Task: estimate the HSE06 result for SrRuIrSe6 [P312, no. 149].
Answer: electronic density of states near the Fermi level (within about 0.2 eV) 0.219 states/eV per atom, modulus of rigidity (Hill average) 42.03 GPa, Young's modulus (Voigt–Reuss–Hill average) 108.4 GPa, stiffness matrix element C11 149.4 GPa, stiffness matrix element C12 77.31 GPa and stiffness matrix element C13 52.06 GPa

Task: estimate the optB88-vdW result for RuRh4Al5 [P4/mmm, no. 123] (constrained to the RuCo4Al5 lattice).
Answer: electronic density of states near the Fermi level (within about 0.2 eV) 0.202 states/eV per atom